gaseous AlCl(NMe2), name: chloro(dimethylamido)aluminium by ωB97M-V without VV10//ωB97X-D3(BJ) => dipole moment μ 2.24 D
monoclinic (P21/c) HfO2 with Y on 12.5% of the cation sites and compensating vacancies on 3.12% of the O sites, with the dopants filling adjacent cation planes in turn, normal to the polar phase's a axis, stress-free, Hf28Y4O62 cell by HSE06 on r2SCAN+rVV10 geometries (remark: not checked against measurements) => computed band gap E_g (counting any defect levels) 5.22 eV
gas-phase dissociative ionization e⁻ + MgH(OMe) → MgH + OCH3⁺ (rearranged) + 2 e⁻ by CCSD(T)//ωB97X-D3(BJ) (remark: not checked against measurements) => thermochemical threshold at 0 K 11.41 eV
amorphous In-Ga-Zn oxide (In:Ga:Zn = 2:1:1), In atom (bonded to 6 O; 3.50 Å from the defect) at an O vacancy holding one H (charge +1; as H on metal; the missing O was bonded to 1 In, 1 Ga and 2 Zn; nearest metals In at 1.9 Å, Zn at 2.0 Å, Zn at 2.1 Å, Ga at 2.2 Å and Ga at 3.6 Å) by HSE06 on r2SCAN geometries (remark: such values missed their lab check, which had only other elements; a learned potential made the glass) => ¹¹⁵In quadrupolar coupling constant C_Q -363 MHz
hydrolysis of the Si-Si bond in SiH(SiH3)F-SiH3 (a cluster model of silicon) in aqueous solution, extra explicit H2O: 3, medium: pure water, mechanism: associative by DLPNO-CCSD(T)/CBS//B3LYP-D4 plus ωB97M-V/SMD solvation (remark: this method missed its lab check) => ΔG_RC relative to isolated reactants (T = 25 °C) 22.0 kJ mol⁻¹, Gibbs free energy change for forming the intermediate adduct from the separated reactants at 25 °C 89.7 kJ mol⁻¹, second transition-state free energy at 25 °C for silicon–silicon bond cleavage with 2 hydrogen transfers, referenced to infinitely separated reactants 108.4 kJ mol⁻¹, relative Gibbs energy of the post-reaction complex (25 °C, separated reactants as zero) -77.5 kJ mol⁻¹
gas-phase reaction NbCl4(OiPr) → NbCl4 + OiPr by a collision-limit estimate on r2SCAN-D4//PBE0-D3(BJ) (remark: not checked against measurements) => log10(k∞,max/s⁻¹) at 200 °C -16.9, log10(k∞,max/s⁻¹) at 300 °C -10.5, log10(k∞,max/s⁻¹) at 400 °C -6.0
tetragonal titanium trialuminide (TiAl3) (#139), gold substitutional on titanium by r2SCAN (remark: not checked against measurements) => solution energy of Au relative to bulk Au and bulk Ti 1.77 eV
amorphous InGaZnO4, In atom (with a share of the trapped electrons; neighbours O at 2.14, 2.17, 2.19, 2.21 and 2.24 Å; nearest metal Ga at 2.74 Å; 4.63 Å from the defect) at interstitial H (charge -1; as a hydroxyl; nearest metals Ga at 2.5 Å, Ga at 2.7 Å, In at 2.8 Å, Ga at 3.2 Å and Zn at 3.2 Å) by LAK on r2SCAN geometries (remark: such values missed their lab check, which had only other elements; a learned potential made the glass; it may ionize in a larger cell; metals trap two of the electrons, and in HSE06 such forms are almost never as stable as charge +1; includes a lasting rearrangement of the glass) => ¹¹⁵In quadrupolar coupling constant C_Q 166 MHz, electric field gradient asymmetry parameter 0.75
electron-induced heterolytic dissociation Pt(CO)2(PH3) → Pt(CO)(PH3)⁻ + CO⁺ in the gas phase by CCSD(T)//ωB97X-D3(BJ) (remark: not checked against measurements) => thermochemical threshold at 0 K 14.73 eV
Ge-Ge bond cleavage in Ge(GeH3)F2-GeH3 (a cluster model of germanium) by HF2⁻ in aqueous solution, microsolvated by 3 extra waters, 1 mol/L etchant, associative route by ωB97M-V/C-PCM//B3LYP-D4 (remark: this method missed its lab check; no saddle was found, so a constrained structure stands in for it) => G_rel of the Ge–F bond-forming, H-transfer transition state TS1 (25 °C, zero at separated reactants) 42.6 kJ mol⁻¹
amorphous In-Ga-Zn oxide (In:Ga:Zn = 4:1:1), O atom (bonded to 1 In, 1 Ga and 2 Zn; to 1 In, 1 Ga and 1 Zn without the defect; 3.20 Å from the defect) at an O vacancy holding two H (charge +2; as one H on metal and a hydroxyl; the missing O was bonded to 3 In and 1 Ga; nearest metals In at 2.2 Å, In at 2.2 Å, In at 2.3 Å, Ga at 2.4 Å and In at 3.1 Å) by LAK on r2SCAN geometries (remark: such values missed their lab check; a learned potential made the glass) => C_Q(¹⁷O) -2.09 MHz
wurtzite GaN (P63mc), interstitial H next to interstitial N, charge +1, C1 symmetry, local vibrational mode: the 6th highest of 7, in a phonon gap by r2SCAN => mode kinetic energy fraction on the defect N 0.52, squared amplitude of the normalized mass-weighted eigenvector on one N atom at a distance of 1.34 Å from the defect N 0.20, mode KE fraction on one nearby Ga 0.09, squared amplitude of the normalized mass-weighted eigenvector on a Ga atom 1.98 Å from the defect N 0.06, mode kinetic energy fraction on the defect H 0.05, squared amplitude of the normalized mass-weighted eigenvector on a Ga atom 1.97 Å from the defect N 0.03